| Crystal | Space group | System | experiment | Theory | Remark | Result |
|---|---|---|---|---|---|---|
| NiO | R-3m | -0.75% uniaxial strain along [1-100] | unstrained NiO (NaCl type, rhombohedrally distorted, R-3m): ordered moment = 1.8 μB (for Ni) | r²SCAN | - | max. atomic spin moment ms 1.555 μB; energy relative to the unstrained structure 0.430 meV per atom; uniaxial tensile stress (negative in compression) -1.833 GPa |
| rhombohedral In2Ga5 intermetallic | #166 | - | - | PET-OMAD-S (machine-learned potential) | without LO-TO splitting | maximum zone-center phonon frequency (no LO-TO splitting) 147 1/cm |
| tetragonal ZrSr2O2Se2 | #139 | - | - | r²SCAN | - | V/N 21 Å3/atom |
| tetragonal Pb2RuTaO6 (lead ruthenium tantalum oxide) | #123 | - | - | rMS-RPBEl | - | V/N 13 Å3/atom |
| Ta2NbSiC4 | P3m1 | - | - | TM | - | average DOS within approximately ±0.2 eV of the Fermi level 0.355 states/eV per atom |
| trigonal AlInPAs | #156 | -1.5% uniaxial strain along [1-100] | - | GGA-PBEsol | - | direction-averaged hole mass mh (harmonic mean) 0.176 m_0; energy relative to the unstrained structure 1.649 meV per atom; uniaxial tensile stress (negative in compression) -1.385 GPa |
| tetragonal TaV2Nb2Si10 (tantalum vanadium niobium silicide) | #139 | at 5 GPa | - | r²SCAN | - | V/N 13 Å3/atom |
| Bi2TeO6 | Cmce | - | - | TASK | - | absorption edge at α = 10 μm⁻¹ 3.538 eV; 589 nm reflectivity 14.92 %; refractive index at 589 nm 2.259; k (589 nm) 0.000; refractive index at 193 nm 2.651; k (193 nm) 0.981 |
| tetragonal Li4HfS4 (lithium hafnium sulfide) | #121 | - | - | LDA | - | calculated smallest direct gap 3.360 eV |
| monoclinic Mg3Cd2Zn3O8 (magnesium cadmium zinc oxide) | #8 | at 12 GPa | - | HSE06@PBE | - | calculated smallest direct gap 2.101 eV |
| triclinic RuTeCl | #2 | - | - | r²SCAN+rVV10 | - | unit-cell edge length a 3.795 Å; lattice parameter b 6.148 Å; cell parameter along the c axis 6.633 Å; ρ_calc 6.630 g/cm³; mean NN distance 2.460 Å |
| Ti2Se3Te | P-6m2 | -1.2% uniaxial strain along [0001] | - | rev-vdW-DF2 | - | V/N 23 Å3/atom |
| Zn2HgSe2Te | Cm | - | - | CAM-B3LYP | - | calculated smallest direct gap 3.600 eV |
| tetragonal osmium tetroxide | #121 | at 1 GPa | - | rSCAN | - | average electron effective mass 1.86 m_0 |
| GeSi7 | R-3m | +2.4% biaxial strain in the (0001) plane | - | GFN1-xTB (tight binding) | - | average DOS within approximately ±0.2 eV of the Fermi level 0.717 states/eV per atom; energy relative to the unstrained structure 15.16 meV per atom; average in-plane stress (σxx + σyy)/2 (tensile > 0) 4.131 GPa |
| monoclinic CdClI | #12 | - | - | vdW-DF2 | doubtful | direction-averaged hole mass mh (harmonic mean) 1.019 m_0 |
| tetragonal Co4Ga intermetallic | #87 | no spin | - | LDA | doubtful: it includes the strain energy of another functional's geometry | ΔE vs. the FM-initialized calculation 20.13 meV per Co atom |
| tetragonal MnAg2GeSe4 | #121 | - | - | HSE | - | net magnetic moment μ 0.6 μB per atom |
| cubic Rb2SiH6 | #225 | -3% biaxial strain in the (111) plane, other dimensions held | - | HSE | - | calculated bandgap 3.3 eV |
| monoclinic Li2MnZrSe4 (lithium manganese zirconium selenide) | #10 | spins ferromagnetic | - | GGA-PBEsol | - | average DOS within approximately ±0.4 eV of the Fermi level 0.266 states/eV per atom; spin polarization P close to the Fermi level 30.60 %; max. atomic spin moment ms 4.013 μB |
| trigonal Na2LiMnH6 (sodium lithium manganese hydride) | #164 | - | - | WC | - | max. atomic spin moment ms 1.928 μB |
| cubic MgCoIrSn intermetallic | #216 | -3% biaxial strain in the (110) plane | - | WC | - | average DOS within approximately ±0.2 eV of the Fermi level 0.517 states/eV per atom; mean magnitude of the group velocity on the Fermi surface 3.340 10⁵ m/s; spin polarization P close to the Fermi level 16.23 %; max. atomic spin moment ms 0.166 μB |
| TlCrF6 | R-3 | +0.75% biaxial strain in the (0001) plane | - | r²SCAN+rVV10 | - | net magnetic moment μ 0.4 μB per atom |
| tetragonal YSc2AlC (yttrium scandium aluminum carbide) | #123 | - | - | GGA-PBEsol | - | average DOS within approximately ±0.2 eV of the Fermi level 0.299 states/eV per atom; Hill-averaged shear modulus GH 77.35 GPa; Hill-averaged Young's modulus 183.6 GPa; C11 204.3 GPa; C12 57.20 GPa; C13 33.51 GPa |
| tetragonal Ti2CoCu intermetallic | #123 | - | - | optB88-vdW | - | net magnetic moment μ 0.1 μB per atom |
| monoclinic Mg4ZnCdO6 (magnesium zinc cadmium oxide) | #5 | - | - | HSE | - | calculated smallest direct gap 3.984 eV; median optical excitation energy 12.05 eV |
| monoclinic Ni3AgSb2Bi | #8 | - | - | GGA-PBEsol | - | V/N 18 Å3/atom |
| tetragonal EuSrTi2O6 (europium strontium titanium oxide) | #121 | -1.5% biaxial strain in the (001) plane | - | PBEsol+SOC | - | average DOS within approximately ±0.2 eV of the Fermi level 0.793 states/eV per atom; max. atomic spin moment ms 6.373 μB; largest absolute orbital contribution to an atom's magnetic moment 0.559 μB |
| MnP-type MoAs | Pnma | +1.5% uniaxial strain along [010], other dimensions held | - | r²SCAN+rVV10 | - | average DOS within approximately ±0.2 eV of the Fermi level 0.537 states/eV per atom; energy relative to the unstrained structure 2.975 meV per atom; uniaxial tensile stress (negative in compression) 3.637 GPa |
| rhombohedral CaAu4Sb2 (calcium gold antimonide) | #166 | - | - | PET-MAD-S 1.6 (machine-learned potential) | - | lowest zone-center optical phonon frequency (negative if imaginary) -36.18 1/cm |
| orthorhombic MnNi5 intermetallic | #44 | - | - | HSE | not the ground state | calculated bandgap 0.0 eV |
| tetragonal Y2OS2 | #129 | on the lattice of Bi2OS2 | - | HSE06+D3(BJ) | doubtful | direction-averaged hole mass mh (harmonic mean) 1.026 m_0 |